DFT results

Formula & Case & Method & Remark & C_Q (e²qQ/h) of ⁷¹Ga [MHz] \\
\hline
amorphous Ga-Zn oxide (Ga:Zn = 5:1) & Ga atom (bonded to 5 O at 1.85 to 2.20 Å), defect-free, quenched sample 4 & r²SCAN with semicore states & such values missed their lab check; a learned potential made the glass & 21.4 \\